orthorhombic ordered Ge$_{0.25}$Si$_{0.75}$O$_2$ (space group Cmmm, No. 65), (001) in-plane biaxial strain of -1.6%
functional: TPSS
electron effective mass: 0.42 m_e